1. Cs2Na2CeO4 (C2/m): DFT-r2SCAN volume per atom 18.7 Å3/atom
2. K2O8P2RbTb (P-3m1, No. 164): DFT-r2SCAN ab-plane effective electron mass 0.50 m_0, electron m* (∥ c) 0.48 m_0
3. AlBa2Cu2F12 (P-1, No. 2): DFT-r2SCAN distance to the convex hull 0.0 meV/atom, cohesive energy (E_coh) 4.70 eV/atom, mass per unit volume 4.97 g/cc
4. Ga3RuTi2 (P6_3/mmc, No. 194): DFT-r2SCAN net magnetic moment μ 0.00 μB per atom
5. C3La3Mn (Cmcm, No. 63): r2SCAN with spin–orbit coupling orbital contribution to the Mn magnetic moment with spins oriented along the c axis -0.007 Bohr magnetons, orbital magnetic moment of manganese with spins along the b axis -0.001 Bohr magnetons
6. CaF6Rh (R-3, No. 148): DFT-r2SCAN elastic stiffness constant C11 29.2 GPa, elastic stiffness constant C12 -0.9 GPa, elastic stiffness constant C13 16.7 GPa, elastic stiffness constant C33 49.5 GPa, elastic stiffness constant C44 28.8 GPa, elastic stiffness constant C14 -13.9 GPa
7. BeCd3O4 (Pmn2_1, No. 31): r2SCAN shifted to the HSE06 gap refractive index along the a axis at 589 nm 2.29, index of refraction for b-polarized light (589 nm) 2.41, refractive index n_c at 589 nm 2.43
8. Cl6CrK2Mn (I4/m, No. 87): r2SCAN+U+rVV10 Cl 3p PDOS per atom integrated over occupied states 5.7, mean energy of the filled chlorine 3p states measured from the valence band edge -3.46 eV
9. Li4NiO6Ti (C2, No. 5): r2SCAN+U shifted to the HSE06 gap refractive index extrapolated to infinite wavelength 2.30, electronic part of the relative permittivity (ε_el) 5.31, RI at 589 nm 2.47, zero-frequency electronic birefringence Δn(0) 0.175, birefringence value (Δn) at λ = 589 nm 0.229, ν_d 9.3
10. Al5Cu5La2 (Pmmm, No. 47): DFT-r2SCAN incompressibility 101 GPa
11. MoRh4Ir (Cmmm): DFT-r2SCAN Mo 4d PDOS per atom integrated over occupied states 5.0, DOS-weighted average of E − E_F over occupied Mo 4d states -3.59 eV, Rh 4d PDOS per atom integrated over occupied states 8.2, DOS-weighted average of E − E_F over occupied Rh 4d states -3.08 eV, Ir 5d PDOS per atom integrated over occupied states 7.8, DOS-weighted average of E − E_F over occupied Ir 5d states -3.89 eV
12. C2H7N7 (Pnma, No. 62): r2SCAN with spin–orbit coupling valence-band spin-splitting energy 0.00 meV, spin-splitting coefficient α_VB 0.00 eV Å, spin splitting of the conduction band 0.00 meV, conduction band spin splitting parameter α_c 0.00 eV Å